Simulation summary

| Crystal | Symmetry | System | Theory | Remark | Result |
|---|---|---|---|---|---|
| Zn₂Pd₈Sb | No. 12 | - | vdW-DF-cx | - | density of states within about 0.4 eV of the Fermi energy 0.461 states/eV per atom |
| Pd₅Se₂ | No. 2 | - | OFR2 | - | density of states within about 0.4 eV of the Fermi energy 0.652 states/eV per atom |
| Cu₃MgSr₂As₄ | No. 115 | neutral As vacancy (VAs) (site 1 of 3), 40-site supercell | r2SCAN meta-GGA | - | density of states within about 0.4 eV of the Fermi energy 0.154 states/eV per atom |
| CoTe | No. 129 | - | r2SCAN+rVV10 | - | density of states within about 0.4 eV of the Fermi energy 0.833 states/eV per atom |
| AlNb₄C₂P | No. 187 | neutral Al-on-Nb antisite defect (AlNb) (site 1 of 2), 32-site supercell | HSE06 hybrid DFT | - | density of states within about 0.4 eV of the Fermi energy 0.308 states/eV per atom |
| Nb₃TiC₂P₂ | No. 156 | S on the P site (SP) (next to 3 Nb and 3 Ti), 1 of 8 replaced | HSE06 hybrid DFT | - | density of states within about 0.4 eV of the Fermi energy 0.246 states/eV per atom |
| Al₄Ni₂PtCu | No. 12 | - | HSE06 hybrid DFT | - | density of states within about 0.4 eV of the Fermi energy 0.263 states/eV per atom |
| 4Hb-TaS₂ | No. 194 | Se on the S site (SeS) (site 1 of 2), 1 of 24 replaced | rVV10 | - | density of states within about 0.4 eV of the Fermi energy 0.542 states/eV per atom |
| Ba₃SbO₆ | No. 148 | Sn on the Sb site (SnSb), 1 of 4 replaced | r2SCAN-L | - | density of states within about 0.4 eV of the Fermi energy 0.928 states/eV per atom |
| NiRu₂Sc₃ | No. 123 | Zn on the Ni site (ZnNi), 1 of 4 replaced | GGA-PBEsol | - | density of states within about 0.4 eV of the Fermi energy 0.503 states/eV per atom |
| Nb4AlC2As | P-6m2 | neutral As vacancy, 32-atom cell | HISS | - | density of states within about 0.4 eV of the Fermi energy 0.315 states/eV per atom |
| Y2IrSi2 | C2/m | Ni substituting for Si (next to 1 Ir, 1 Si and 7 Y), 1 in 12 | HSE06 hybrid DFT | doubtful: the average over energy may be far from the value at the Fermi level itself, and can even change the other way | density of states within about 0.4 eV of the Fermi energy 0.420 states/eV per atom |
| Y₈P₄Se₃ | No. 12 | neutral P vacancy (VP) (site 2 of 3), 30-site supercell | v2-sregTM | - | density of states within about 0.4 eV of the Fermi energy 0.433 states/eV per atom |
| Hf₆Sc₉AsN₁₁ | No. 8 | - | r2SCAN+SOC | - | density of states within about 0.4 eV of the Fermi energy 0.325 states/eV per atom |
| MoN | P3m1 | Cd substituting for Mo, 1 in 18 | HSE06 hybrid DFT | - | density of states within about 0.4 eV of the Fermi energy 0.396 states/eV per atom |
| Sn₆Ru₄Gd | No. 121 | - | r2SCAN meta-GGA | - | density of states within about 0.4 eV of the Fermi energy 0.545 states/eV per atom; spin polarisation in the vicinity of the Fermi level -0.75 %; largest on-site spin moment 6.819 μB |
| BiZnTi₆ | No. 187 | Sb on the Bi site (SbBi), 1 of 6 replaced | HSE06 hybrid DFT | - | density of states within about 0.4 eV of the Fermi energy 0.682 states/eV per atom |
| Ti₂ScCaBa₂O₉ | No. 164 | - | HSE06 hybrid DFT | - | density of states within about 0.4 eV of the Fermi energy 0.374 states/eV per atom; Γ-point frequency of the computational cell's topmost phonon branch 749.1 cm⁻¹ |
| Sn₂AlZr₅ | No. 15 | neutral Zr-on-Sn antisite defect (ZrSn), 32-site supercell | optB88-vdW | - | density of states within about 0.4 eV of the Fermi energy 1.001 states/eV per atom |
| Al₈Sc₃La | No. 8 | neutral Sc vacancy (VSc) (next to 12 Al and 4 Sc), 36-site supercell | HSE06 hybrid DFT | - | density of states within about 0.4 eV of the Fermi energy 0.445 states/eV per atom |
| HfZrB4 | P6/mmm | Ti substituting for Zr, 1 in 4 | DFT-LDA | - | density of states within about 0.4 eV of the Fermi energy 0.101 states/eV per atom |
| CoIrTi₂ | No. 166 | Au on the Co site (AuCo), 1 of 8 replaced | r2SCAN meta-GGA | - | density of states within about 0.4 eV of the Fermi energy 0.634 states/eV per atom; spin polarisation in the vicinity of the Fermi level 2.62 %; total spin magnetic moment of the cell 0.752 μB; largest on-site spin moment 1.684 μB |
| Pt₂ScSi₂ | No. 129 | - | r2SCAN+rVV10 | - | density of states within about 0.4 eV of the Fermi energy 0.429 states/eV per atom |
| Ag5Al7 | P2/m | Sn substituting for Al (next to 7 Ag and 5 Al), 1 in 14 | TM | - | density of states within about 0.4 eV of the Fermi energy 0.331 states/eV per atom |